compound	symmetry	method	result
InAuAg2	F-43m	r2SCAN	unscreened plasma frequency 8.38 eV; rms Fermi velocity ⟨v_F²⟩^(1/2) 13.8 ×10⁵ m/s; electrical resistivity times electron MFP 9.71 ×10⁻¹⁶ Ω m²
PtFeBa2O6	Fm-3m	r2SCAN+U	unscreened plasma frequency 1.91 eV; rms Fermi velocity ⟨v_F²⟩^(1/2) 2.37 ×10⁵ m/s; electrical resistivity times electron MFP 32.9 ×10⁻¹⁶ Ω m²; current spin polarization -100 %